Relaxed structures from a DFT study of these cases:
- a 2-atom Re cluster on Ta(110)
- a single Re adatom on Ta(110)
- a 3-atom Re cluster on Ta(110)
- a 4-atom Re cluster on Ta(110)
- a 5-atom Re cluster on Ta(110)
- a 6-atom Re cluster on Ta(110)

They can include metastable forms and reference structures, such as a clean host or a free molecule. Learned potentials proposed many of the starting structures, and made any amorphous part.

A slab (ReTa96), relaxed in r2SCAN+rVV10 with the first 48 atoms held:
97
Lattice="11.4114 -8.0691 0 7.6076 10.7588 0 0 0 25.5" pbc="T T F"
Ta 7.608 -5.379 2
Ta 10.46 -5.379 2
Ta 3.804 -2.69 2
Ta 6.657 -2.69 2
Ta 9.51 -2.69 2
Ta 12.362 -2.69 2
Ta 0 0 2
Ta 2.853 0 2
Ta 5.706 0 2
Ta 8.559 0 2
Ta 11.411 0 2
Ta 14.264 0 2
Ta 1.902 2.69 2
Ta 4.755 2.69 2
Ta 7.608 2.69 2
Ta 10.46 2.69 2
Ta 13.313 2.69 2
Ta 16.166 2.69 2
Ta 3.804 5.379 2
Ta 6.657 5.379 2
Ta 9.51 5.379 2
Ta 12.362 5.379 2
Ta 5.706 8.069 2
Ta 8.559 8.069 2
Ta 9.51 -6.724 4.329
Ta 5.706 -4.035 4.329
Ta 8.559 -4.035 4.329
Ta 11.411 -4.035 4.329
Ta 1.902 -1.345 4.329
Ta 4.755 -1.345 4.329
Ta 7.608 -1.345 4.329
Ta 10.46 -1.345 4.329
Ta 13.313 -1.345 4.329
Ta 0.951 1.345 4.329
Ta 3.804 1.345 4.329
Ta 6.657 1.345 4.329
Ta 9.51 1.345 4.329
Ta 12.362 1.345 4.329
Ta 15.215 1.345 4.329
Ta 2.853 4.035 4.329
Ta 5.706 4.035 4.329
Ta 8.559 4.035 4.329
Ta 11.411 4.035 4.329
Ta 14.264 4.035 4.329
Ta 4.755 6.724 4.329
Ta 7.608 6.724 4.329
Ta 10.46 6.724 4.329
Ta 6.657 9.414 4.329
Ta 10.461 -5.38 6.562
Ta 3.809 -2.683 6.648
Ta 12.39 -2.651 6.594
Ta 5.701 -0.007 6.648
Ta 8.558 0 6.641
Ta 11.407 0.002 6.642
Ta 14.265 0 6.642
Ta 4.755 2.689 6.641
Ta 7.606 2.687 6.634
Ta 10.462 2.689 6.629
Ta 13.311 2.693 6.642
Ta 16.139 2.65 6.594
Ta 3.807 5.376 6.642
Ta 6.656 5.38 6.629
Ta 9.512 5.382 6.634
Ta 12.362 5.38 6.641
Ta 5.71 8.068 6.642
Ta 8.56 8.069 6.641
Ta 7.61 -5.379 6.672
Ta 6.666 -2.696 6.676
Ta 9.51 -2.692 6.672
Ta 0 0.002 6.672
Ta 2.845 0.006 6.676
Ta 1.9 2.689 6.672
Ta 11.467 -3.956 8.815
Ta 17.062 3.955 8.813
Ta 4.756 -1.345 8.901
Ta 7.584 -1.307 8.896
Ta 10.413 -1.286 8.902
Ta 13.32 -1.337 8.885
Ta 16.162 -1.341 8.873
Ta 3.849 1.335 8.896
Ta 12.368 1.341 8.874
Ta 15.21 1.337 8.884
Ta 6.666 1.356 8.87
Ta 9.517 1.355 8.876
Ta 2.925 4.009 8.902
Ta 5.714 4.044 8.875
Ta 8.559 4.035 8.87
Ta 11.405 4.025 8.875
Ta 14.194 4.06 8.903
Ta 7.602 6.715 8.875
Ta 10.453 6.713 8.87
Ta 13.27 6.734 8.895
Ta 6.705 9.356 8.904
Ta 9.535 9.376 8.895
Ta 12.334 -6.703 9.014
Ta 8.589 -4.055 9.014
Re 10.461 -5.381 10.52

A slab (ReTa96), relaxed in RPBE with the first 48 atoms held:
97
Lattice="11.5673 -8.1793 0 7.7115 10.9058 0 0 0 25.8483" pbc="T T F"
Ta 7.712 -5.453 2.027
Ta 10.603 -5.452 2.027
Ta 3.856 -2.727 2.027
Ta 6.748 -2.727 2.027
Ta 9.64 -2.727 2.027
Ta 12.531 -2.727 2.027
Ta 0 0 2.027
Ta 2.892 0 2.027
Ta 5.784 0 2.027
Ta 8.676 0 2.027
Ta 11.567 0 2.027
Ta 14.459 0 2.027
Ta 1.928 2.727 2.027
Ta 4.82 2.727 2.027
Ta 7.712 2.727 2.027
Ta 10.603 2.727 2.027
Ta 13.495 2.727 2.027
Ta 16.387 2.727 2.027
Ta 3.856 5.452 2.027
Ta 6.748 5.452 2.027
Ta 9.64 5.452 2.027
Ta 12.531 5.452 2.027
Ta 5.784 8.179 2.027
Ta 8.676 8.179 2.027
Ta 9.64 -6.816 4.388
Ta 5.784 -4.09 4.388
Ta 8.676 -4.09 4.388
Ta 11.567 -4.09 4.388
Ta 1.928 -1.363 4.388
Ta 4.82 -1.363 4.388
Ta 7.712 -1.363 4.388
Ta 10.603 -1.363 4.388
Ta 13.495 -1.363 4.388
Ta 0.964 1.363 4.388
Ta 3.856 1.363 4.388
Ta 6.748 1.363 4.388
Ta 9.64 1.363 4.388
Ta 12.531 1.363 4.388
Ta 15.423 1.363 4.388
Ta 2.892 4.09 4.388
Ta 5.784 4.09 4.388
Ta 8.676 4.09 4.388
Ta 11.567 4.09 4.388
Ta 14.459 4.09 4.388
Ta 4.82 6.816 4.388
Ta 7.712 6.816 4.388
Ta 10.603 6.816 4.388
Ta 6.748 9.542 4.388
Ta 10.604 -5.453 6.654
Ta 3.86 -2.72 6.742
Ta 12.558 -2.689 6.686
Ta 5.779 -0.007 6.742
Ta 8.674 -0.001 6.736
Ta 11.563 0.002 6.735
Ta 14.459 0 6.733
Ta 4.819 2.725 6.736
Ta 7.71 2.724 6.729
Ta 10.604 2.726 6.723
Ta 13.492 2.73 6.735
Ta 16.361 2.689 6.686
Ta 3.859 5.449 6.735
Ta 6.747 5.453 6.723
Ta 9.641 5.456 6.729
Ta 12.532 5.454 6.736
Ta 5.788 8.177 6.735
Ta 8.677 8.18 6.736
Ta 11.566 -8.177 6.765
Ta 7.715 -5.453 6.766
Ta 13.492 -5.452 6.765
Ta 6.756 -2.733 6.769
Ta 9.641 -2.729 6.765
Ta 2.883 0.006 6.769
Ta 11.618 -4.018 8.946
Ta 17.301 4.018 8.946
Ta 4.819 -1.363 9.015
Ta 13.501 -1.355 8.992
Ta 16.383 -1.36 8.987
Ta 7.691 -1.331 9.006
Ta 10.557 -1.311 9.014
Ta 3.893 1.354 9.006
Ta 6.754 1.372 8.985
Ta 9.644 1.372 8.986
Ta 12.535 1.361 8.987
Ta 15.418 1.356 8.992
Ta 2.957 4.064 9.013
Ta 5.791 4.097 8.986
Ta 8.675 4.089 8.986
Ta 11.56 4.082 8.987
Ta 14.394 4.116 9.013
Ta 7.707 6.807 8.987
Ta 10.597 6.807 8.985
Ta 13.458 6.825 9.007
Ta 6.794 9.49 9.013
Ta 9.66 9.51 9.007
Ta 12.492 -6.789 9.136
Ta 8.714 -4.117 9.136
Re 10.602 -5.452 10.679

A slab (ReTa96), relaxed in PBEsol with the first 48 atoms held:
97
Lattice="11.3674 -8.038 0 7.5783 10.7173 0 0 0 25.4016" pbc="T T F"
Ta 7.579 -5.358 1.992
Ta 10.42 -5.358 1.992
Ta 3.789 -2.68 1.992
Ta 6.631 -2.68 1.992
Ta 9.473 -2.68 1.992
Ta 12.314 -2.68 1.992
Ta 0 0 1.992
Ta 2.842 0 1.992
Ta 5.684 0 1.992
Ta 8.526 0 1.992
Ta 11.367 0 1.992
Ta 14.209 0 1.992
Ta 1.895 2.68 1.992
Ta 4.737 2.68 1.992
Ta 7.579 2.68 1.992
Ta 10.42 2.68 1.992
Ta 13.262 2.68 1.992
Ta 16.104 2.68 1.992
Ta 3.789 5.358 1.992
Ta 6.631 5.358 1.992
Ta 9.473 5.358 1.992
Ta 12.314 5.358 1.992
Ta 5.684 8.038 1.992
Ta 8.526 8.038 1.992
Ta 9.473 -6.698 4.312
Ta 5.684 -4.019 4.312
Ta 8.526 -4.019 4.312
Ta 11.367 -4.019 4.312
Ta 1.895 -1.34 4.312
Ta 4.737 -1.34 4.312
Ta 7.579 -1.34 4.312
Ta 10.42 -1.34 4.312
Ta 13.262 -1.34 4.312
Ta 0.947 1.34 4.312
Ta 3.789 1.34 4.312
Ta 6.631 1.34 4.312
Ta 9.473 1.34 4.312
Ta 12.314 1.34 4.312
Ta 15.156 1.34 4.312
Ta 2.842 4.019 4.312
Ta 5.684 4.019 4.312
Ta 8.526 4.019 4.312
Ta 11.367 4.019 4.312
Ta 14.209 4.019 4.312
Ta 4.737 6.698 4.312
Ta 7.579 6.698 4.312
Ta 10.42 6.698 4.312
Ta 6.631 9.378 4.312
Ta 10.42 -5.359 6.541
Ta 7.58 -5.356 6.646
Ta 3.794 -2.672 6.622
Ta 9.471 -2.681 6.646
Ta 12.342 -2.64 6.57
Ta 0.002 0.003 6.646
Ta 5.678 -0.007 6.622
Ta 8.524 0.001 6.616
Ta 11.363 0.002 6.615
Ta 14.209 0 6.611
Ta 16.076 2.641 6.57
Ta 1.893 2.677 6.646
Ta 4.738 2.678 6.616
Ta 7.576 2.676 6.611
Ta 10.42 2.679 6.604
Ta 13.259 2.683 6.615
Ta 3.792 5.355 6.615
Ta 6.631 5.359 6.605
Ta 9.475 5.362 6.611
Ta 12.313 5.36 6.616
Ta 5.688 8.036 6.615
Ta 8.527 8.037 6.616
Ta 6.64 -2.686 6.652
Ta 2.833 0.007 6.652
Ta 11.425 -3.937 8.782
Ta 13.271 -1.327 8.845
Ta 16.099 -1.336 8.835
Ta 6.635 1.346 8.836
Ta 9.477 1.349 8.838
Ta 12.319 1.337 8.835
Ta 15.148 1.328 8.846
Ta 16.993 3.937 8.782
Ta 5.69 4.026 8.838
Ta 8.525 4.019 8.837
Ta 11.36 4.013 8.839
Ta 7.574 6.69 8.839
Ta 10.416 6.693 8.836
Ta 4.736 -1.339 8.864
Ta 7.557 -1.303 8.858
Ta 10.374 -1.283 8.862
Ta 3.83 1.332 8.858
Ta 2.91 3.995 8.862
Ta 14.14 4.044 8.862
Ta 13.221 6.707 8.858
Ta 6.677 9.321 8.862
Ta 9.494 9.342 8.858
Ta 12.287 -6.679 8.977
Ta 8.553 -4.038 8.977
Re 10.42 -5.358 10.482

A slab (Re2Ta96), relaxed in r2SCAN+rVV10 with the first 48 atoms held:
98
Lattice="11.4114 -8.0691 0 7.6076 10.7588 0 0 0 25.5" pbc="T T F"
Ta 7.608 -5.379 2
Ta 10.46 -5.379 2
Ta 3.804 -2.69 2
Ta 6.657 -2.69 2
Ta 9.51 -2.69 2
Ta 12.362 -2.69 2
Ta 0 0 2
Ta 2.853 0 2
Ta 5.706 0 2
Ta 8.559 0 2
Ta 11.411 0 2
Ta 14.264 0 2
Ta 1.902 2.69 2
Ta 4.755 2.69 2
Ta 7.608 2.69 2
Ta 10.46 2.69 2
Ta 13.313 2.69 2
Ta 16.166 2.69 2
Ta 3.804 5.379 2
Ta 6.657 5.379 2
Ta 9.51 5.379 2
Ta 12.362 5.379 2
Ta 5.706 8.069 2
Ta 8.559 8.069 2
Ta 9.51 -6.724 4.329
Ta 5.706 -4.035 4.329
Ta 8.559 -4.035 4.329
Ta 11.411 -4.035 4.329
Ta 1.902 -1.345 4.329
Ta 4.755 -1.345 4.329
Ta 7.608 -1.345 4.329
Ta 10.46 -1.345 4.329
Ta 13.313 -1.345 4.329
Ta 0.951 1.345 4.329
Ta 3.804 1.345 4.329
Ta 6.657 1.345 4.329
Ta 9.51 1.345 4.329
Ta 12.362 1.345 4.329
Ta 15.215 1.345 4.329
Ta 2.853 4.035 4.329
Ta 5.706 4.035 4.329
Ta 8.559 4.035 4.329
Ta 11.411 4.035 4.329
Ta 14.264 4.035 4.329
Ta 4.755 6.724 4.329
Ta 7.608 6.724 4.329
Ta 10.46 6.724 4.329
Ta 6.657 9.414 4.329
Ta 7.611 -5.378 6.574
Ta 10.458 -5.381 6.574
Ta 12.364 -2.671 6.627
Ta 15.201 -2.697 6.641
Ta 9.525 -2.649 6.617
Ta 8.548 0.01 6.644
Ta 11.41 0 6.639
Ta 14.266 0 6.639
Ta 16.15 2.649 6.617
Ta 4.746 2.691 6.643
Ta 7.612 2.692 6.626
Ta 10.475 2.697 6.641
Ta 13.312 2.671 6.628
Ta 6.653 5.377 6.626
Ta 9.519 5.379 6.643
Ta 5.717 8.059 6.644
Ta 13.307 -5.385 6.651
Ta 3.811 -2.692 6.673
Ta 6.647 -2.681 6.685
Ta 2.846 0.002 6.673
Ta 5.693 0.006 6.65
Ta 12.369 5.385 6.651
Ta 8.571 8.063 6.65
Ta 7.618 10.75 6.685
Ta 8.571 -3.962 8.877
Ta 11.381 -4.018 8.894
Ta 4.725 -1.318 8.914
Ta 7.535 -1.254 8.911
Ta 10.434 -1.284 8.913
Ta 13.316 -1.326 8.882
Ta 12.36 1.326 8.882
Ta 15.242 1.284 8.913
Ta 3.828 1.356 8.912
Ta 6.661 1.386 8.867
Ta 9.518 1.357 8.876
Ta 2.856 3.991 8.897
Ta 8.57 4.016 8.876
Ta 14.295 4.018 8.894
Ta 17.105 3.962 8.876
Ta 5.694 4.054 8.876
Ta 11.409 4.078 8.897
Ta 4.747 6.712 8.875
Ta 7.604 6.684 8.867
Ta 10.437 6.713 8.912
Ta 6.73 9.323 8.912
Ta 9.54 9.387 8.914
Ta 0.97 1.361 8.991
Ta 13.294 6.709 8.992
Re 10.306 -5.422 10.69
Re 7.762 -5.337 10.69

A slab (Re2Ta96), relaxed in r2SCAN+rVV10 with the first 48 atoms held:
98
Lattice="11.4114 -8.0691 0 7.6076 10.7588 0 0 0 25.5" pbc="T T F"
Ta 7.608 -5.379 2
Ta 10.46 -5.379 2
Ta 3.804 -2.69 2
Ta 6.657 -2.69 2
Ta 9.51 -2.69 2
Ta 12.362 -2.69 2
Ta 0 0 2
Ta 2.853 0 2
Ta 5.706 0 2
Ta 8.559 0 2
Ta 11.411 0 2
Ta 14.264 0 2
Ta 1.902 2.69 2
Ta 4.755 2.69 2
Ta 7.608 2.69 2
Ta 10.46 2.69 2
Ta 13.313 2.69 2
Ta 16.166 2.69 2
Ta 3.804 5.379 2
Ta 6.657 5.379 2
Ta 9.51 5.379 2
Ta 12.362 5.379 2
Ta 5.706 8.069 2
Ta 8.559 8.069 2
Ta 9.51 -6.724 4.329
Ta 5.706 -4.035 4.329
Ta 8.559 -4.035 4.329
Ta 11.411 -4.035 4.329
Ta 1.902 -1.345 4.329
Ta 4.755 -1.345 4.329
Ta 7.608 -1.345 4.329
Ta 10.46 -1.345 4.329
Ta 13.313 -1.345 4.329
Ta 0.951 1.345 4.329
Ta 3.804 1.345 4.329
Ta 6.657 1.345 4.329
Ta 9.51 1.345 4.329
Ta 12.362 1.345 4.329
Ta 15.215 1.345 4.329
Ta 2.853 4.035 4.329
Ta 5.706 4.035 4.329
Ta 8.559 4.035 4.329
Ta 11.411 4.035 4.329
Ta 14.264 4.035 4.329
Ta 4.755 6.724 4.329
Ta 7.608 6.724 4.329
Ta 10.46 6.724 4.329
Ta 6.657 9.414 4.329
Ta 10.437 -5.413 6.52
Ta 12.386 -2.657 6.52
Ta 3.811 -2.679 6.647
Ta 14.294 0.042 6.604
Ta 16.136 2.647 6.604
Ta 7.601 2.68 6.647
Ta 10.458 2.689 6.635
Ta 13.305 2.696 6.646
Ta 6.657 5.377 6.635
Ta 9.51 5.38 6.628
Ta 12.363 5.382 6.635
Ta 5.714 8.063 6.646
Ta 8.561 8.07 6.635
Ta 7.603 -5.372 6.672
Ta 6.663 -2.699 6.679
Ta 9.501 -2.684 6.682
Ta 0.009 -0.002 6.672
Ta 2.842 0.003 6.679
Ta 5.706 0 6.66
Ta 8.569 -0.003 6.679
Ta 11.403 0.002 6.672
Ta 1.91 2.684 6.682
Ta 4.748 2.699 6.679
Ta 3.808 5.372 6.672
Ta 11.412 -4.034 8.693
Ta 13.372 -1.262 8.842
Ta 17.059 3.952 8.842
Ta 4.751 -1.35 8.912
Ta 7.556 -1.308 8.917
Ta 3.856 1.308 8.917
Ta 15.215 1.345 8.886
Ta 6.661 1.351 8.912
Ta 9.49 1.391 8.904
Ta 12.319 1.399 8.913
Ta 5.756 4.032 8.903
Ta 11.409 4.037 8.882
Ta 8.57 4.05 8.872
Ta 14.199 4.057 8.913
Ta 4.82 6.702 8.913
Ta 7.611 6.722 8.881
Ta 10.45 6.709 8.872
Ta 13.263 6.727 8.903
Ta 6.699 9.36 8.912
Ta 9.529 9.368 8.903
Ta 8.532 -4.051 9.029
Ta 10.468 -1.314 9.029
Ta 0.943 1.314 9.029
Ta 2.88 4.052 9.029
Re 10.494 -5.332 10.513
Re 12.329 -2.737 10.513

A slab (Re2Ta96), relaxed in RPBE with the first 48 atoms held:
98
Lattice="11.5673 -8.1793 0 7.7115 10.9058 0 0 0 25.8483" pbc="T T F"
Ta 7.712 -5.453 2.027
Ta 10.603 -5.452 2.027
Ta 3.856 -2.727 2.027
Ta 6.748 -2.727 2.027
Ta 9.64 -2.727 2.027
Ta 12.531 -2.727 2.027
Ta 0 0 2.027
Ta 2.892 0 2.027
Ta 5.784 0 2.027
Ta 8.676 0 2.027
Ta 11.567 0 2.027
Ta 14.459 0 2.027
Ta 1.928 2.727 2.027
Ta 4.82 2.727 2.027
Ta 7.712 2.727 2.027
Ta 10.603 2.727 2.027
Ta 13.495 2.727 2.027
Ta 16.387 2.727 2.027
Ta 3.856 5.452 2.027
Ta 6.748 5.452 2.027
Ta 9.64 5.452 2.027
Ta 12.531 5.452 2.027
Ta 5.784 8.179 2.027
Ta 8.676 8.179 2.027
Ta 9.64 -6.816 4.388
Ta 5.784 -4.09 4.388
Ta 8.676 -4.09 4.388
Ta 11.567 -4.09 4.388
Ta 1.928 -1.363 4.388
Ta 4.82 -1.363 4.388
Ta 7.712 -1.363 4.388
Ta 10.603 -1.363 4.388
Ta 13.495 -1.363 4.388
Ta 0.964 1.363 4.388
Ta 3.856 1.363 4.388
Ta 6.748 1.363 4.388
Ta 9.64 1.363 4.388
Ta 12.531 1.363 4.388
Ta 15.423 1.363 4.388
Ta 2.892 4.09 4.388
Ta 5.784 4.09 4.388
Ta 8.676 4.09 4.388
Ta 11.567 4.09 4.388
Ta 14.459 4.09 4.388
Ta 4.82 6.816 4.388
Ta 7.712 6.816 4.388
Ta 10.603 6.816 4.388
Ta 6.748 9.542 4.388
Ta 7.716 -5.453 6.669
Ta 10.599 -5.453 6.669
Ta 13.487 -5.459 6.746
Ta 9.657 -2.686 6.708
Ta 12.535 -2.707 6.719
Ta 15.411 -2.735 6.734
Ta 5.772 0.005 6.744
Ta 8.665 0.01 6.735
Ta 11.566 0.001 6.73
Ta 14.46 -0.001 6.73
Ta 4.811 2.727 6.736
Ta 7.715 2.729 6.72
Ta 10.615 2.735 6.734
Ta 13.491 2.707 6.719
Ta 16.369 2.686 6.708
Ta 6.744 5.451 6.72
Ta 9.648 5.453 6.736
Ta 12.54 5.459 6.746
Ta 5.795 8.169 6.735
Ta 8.687 8.175 6.744
Ta 3.863 -2.728 6.765
Ta 6.739 -2.722 6.78
Ta 0.008 -0.005 6.78
Ta 2.885 0.002 6.765
Ta 11.534 -4.074 9.016
Ta 8.691 -4.019 9.007
Ta 1.955 -1.381 9.025
Ta 4.793 -1.345 9.025
Ta 7.643 -1.276 9.018
Ta 10.58 -1.303 9.018
Ta 13.499 -1.343 8.991
Ta 12.527 1.343 8.991
Ta 15.447 1.303 9.018
Ta 3.873 1.371 9.02
Ta 6.749 1.402 8.982
Ta 9.643 1.376 8.987
Ta 2.894 4.045 9.007
Ta 17.336 4.019 9.007
Ta 5.772 4.106 8.99
Ta 8.687 4.074 8.99
Ta 11.565 4.135 9.007
Ta 14.492 4.074 9.016
Ta 4.816 6.804 8.987
Ta 7.71 6.778 8.982
Ta 10.586 6.809 9.02
Ta 6.817 9.456 9.018
Ta 12.541 -6.795 9.11
Ta 13.486 6.795 9.11
Re 10.445 -5.489 10.841
Re 7.87 -5.417 10.841

A slab (Re2Ta96), relaxed in PBEsol with the first 48 atoms held:
98
Lattice="11.3674 -8.038 0 7.5783 10.7173 0 0 0 25.4016" pbc="T T F"
Ta 7.579 -5.358 1.992
Ta 10.42 -5.358 1.992
Ta 3.789 -2.68 1.992
Ta 6.631 -2.68 1.992
Ta 9.473 -2.68 1.992
Ta 12.314 -2.68 1.992
Ta 0 0 1.992
Ta 2.842 0 1.992
Ta 5.684 0 1.992
Ta 8.526 0 1.992
Ta 11.367 0 1.992
Ta 14.209 0 1.992
Ta 1.895 2.68 1.992
Ta 4.737 2.68 1.992
Ta 7.579 2.68 1.992
Ta 10.42 2.68 1.992
Ta 13.262 2.68 1.992
Ta 16.104 2.68 1.992
Ta 3.789 5.358 1.992
Ta 6.631 5.358 1.992
Ta 9.473 5.358 1.992
Ta 12.314 5.358 1.992
Ta 5.684 8.038 1.992
Ta 8.526 8.038 1.992
Ta 9.473 -6.698 4.312
Ta 5.684 -4.019 4.312
Ta 8.526 -4.019 4.312
Ta 11.367 -4.019 4.312
Ta 1.895 -1.34 4.312
Ta 4.737 -1.34 4.312
Ta 7.579 -1.34 4.312
Ta 10.42 -1.34 4.312
Ta 13.262 -1.34 4.312
Ta 0.947 1.34 4.312
Ta 3.789 1.34 4.312
Ta 6.631 1.34 4.312
Ta 9.473 1.34 4.312
Ta 12.314 1.34 4.312
Ta 15.156 1.34 4.312
Ta 2.842 4.019 4.312
Ta 5.684 4.019 4.312
Ta 8.526 4.019 4.312
Ta 11.367 4.019 4.312
Ta 14.209 4.019 4.312
Ta 4.737 6.698 4.312
Ta 7.579 6.698 4.312
Ta 10.42 6.698 4.312
Ta 6.631 9.378 4.312
Ta 7.581 -5.356 6.555
Ta 10.418 -5.362 6.555
Ta 3.797 -2.681 6.649
Ta 12.317 -2.661 6.604
Ta 15.143 -2.689 6.615
Ta 9.487 -2.638 6.592
Ta 2.834 0.001 6.649
Ta 5.671 0.006 6.624
Ta 8.515 0.01 6.615
Ta 11.366 0.001 6.61
Ta 14.21 0 6.61
Ta 16.09 2.638 6.591
Ta 1.888 2.671 6.627
Ta 4.729 2.68 6.618
Ta 7.582 2.681 6.602
Ta 10.433 2.689 6.615
Ta 13.259 2.662 6.604
Ta 6.627 5.357 6.602
Ta 9.48 5.358 6.618
Ta 12.321 5.367 6.627
Ta 5.694 8.028 6.615
Ta 8.538 8.032 6.624
Ta 6.62 -2.673 6.662
Ta 0.011 -0.006 6.662
Ta 8.542 -3.943 8.842
Ta 13.265 -1.32 8.843
Ta 12.312 1.321 8.843
Ta 6.629 1.374 8.832
Ta 9.477 1.352 8.834
Ta 17.034 3.942 8.842
Ta 5.673 4.034 8.84
Ta 8.536 4.004 8.84
Ta 4.732 6.686 8.834
Ta 7.58 6.664 8.832
Ta 11.339 -4.001 8.861
Ta 4.711 -1.319 8.876
Ta 7.51 -1.252 8.87
Ta 10.397 -1.28 8.869
Ta 3.805 1.345 8.87
Ta 15.179 1.281 8.869
Ta 2.845 3.976 8.858
Ta 14.238 4.001 8.861
Ta 11.364 4.062 8.858
Ta 10.404 6.694 8.869
Ta 6.699 9.29 8.869
Ta 9.498 9.358 8.876
Ta 0.959 1.356 8.958
Ta 13.25 6.682 8.958
Re 10.257 -5.397 10.659
Re 7.742 -5.321 10.659

A slab (Re3Ta96), relaxed in r2SCAN+rVV10 with the first 48 atoms held:
99
Lattice="11.4114 -8.0691 0 7.6076 10.7588 0 0 0 25.5" pbc="T T F"
Ta 7.608 -5.379 2
Ta 10.46 -5.379 2
Ta 3.804 -2.69 2
Ta 6.657 -2.69 2
Ta 9.51 -2.69 2
Ta 12.362 -2.69 2
Ta 0 0 2
Ta 2.853 0 2
Ta 5.706 0 2
Ta 8.559 0 2
Ta 11.411 0 2
Ta 14.264 0 2
Ta 1.902 2.69 2
Ta 4.755 2.69 2
Ta 7.608 2.69 2
Ta 10.46 2.69 2
Ta 13.313 2.69 2
Ta 16.166 2.69 2
Ta 3.804 5.379 2
Ta 6.657 5.379 2
Ta 9.51 5.379 2
Ta 12.362 5.379 2
Ta 5.706 8.069 2
Ta 8.559 8.069 2
Ta 9.51 -6.724 4.329
Ta 5.706 -4.035 4.329
Ta 8.559 -4.035 4.329
Ta 11.411 -4.035 4.329
Ta 1.902 -1.345 4.329
Ta 4.755 -1.345 4.329
Ta 7.608 -1.345 4.329
Ta 10.46 -1.345 4.329
Ta 13.313 -1.345 4.329
Ta 0.951 1.345 4.329
Ta 3.804 1.345 4.329
Ta 6.657 1.345 4.329
Ta 9.51 1.345 4.329
Ta 12.362 1.345 4.329
Ta 15.215 1.345 4.329
Ta 2.853 4.035 4.329
Ta 5.706 4.035 4.329
Ta 8.559 4.035 4.329
Ta 11.411 4.035 4.329
Ta 14.264 4.035 4.329
Ta 4.755 6.724 4.329
Ta 7.608 6.724 4.329
Ta 10.46 6.724 4.329
Ta 6.657 9.414 4.329
Ta 7.609 -5.378 6.58
Ta 10.464 -5.381 6.591
Ta 6.654 -2.687 6.59
Ta 9.534 -2.656 6.622
Ta 12.377 -2.673 6.629
Ta 15.205 -2.696 6.638
Ta 8.57 0.02 6.629
Ta 11.415 0.005 6.632
Ta 14.267 0.01 6.634
Ta 7.606 2.678 6.638
Ta 10.469 2.696 6.634
Ta 13.308 2.682 6.635
Ta 16.156 2.662 6.624
Ta 6.653 5.375 6.622
Ta 9.508 5.384 6.643
Ta 12.34 5.36 6.624
Ta 5.711 8.069 6.643
Ta 3.798 -2.683 6.687
Ta 0.009 -0.004 6.687
Ta 2.849 -0.005 6.696
Ta 5.692 -0.004 6.654
Ta 1.903 2.675 6.654
Ta 4.75 2.682 6.651
Ta 8.558 8.069 6.657
Ta 8.601 -3.974 8.892
Ta 11.425 -4.029 8.888
Ta 7.609 -1.331 8.888
Ta 10.499 -1.291 8.917
Ta 13.328 -1.327 8.884
Ta 16.143 -1.349 8.875
Ta 12.358 1.338 8.884
Ta 15.234 1.325 8.909
Ta 3.812 1.356 8.941
Ta 6.613 1.361 8.893
Ta 9.522 1.365 8.884
Ta 2.883 3.998 8.894
Ta 5.713 4.045 8.875
Ta 8.562 4.011 8.875
Ta 11.387 4.045 8.909
Ta 17.114 3.972 8.918
Ta 14.279 4.055 8.915
Ta 7.583 6.69 8.871
Ta 10.375 6.736 8.916
Ta 13.256 6.7 8.918
Ta 6.697 9.338 8.917
Ta 9.504 9.406 8.93
Ta 4.762 -1.333 8.996
Ta 0.96 1.355 8.996
Re 10.273 -5.345 10.727
Re 6.757 -2.86 10.726
Re 7.73 -5.213 10.785
